With PBEsol, we obtain for NbCrN2 (niobium chromium nitride) (Pmm2) (ε_[001] = -1.2%, uniaxial) a theoretical E_gap of 0.0 eV.